First-principles data

| Crystal | Space group | Functional | Valence band maximum below the vacuum level [eV] |
|---|---|---|---|
| NaAlGe<sub>2</sub>P<sub>4</sub>(010) surface | #7 | DFT (r2SCAN) | 4.6 |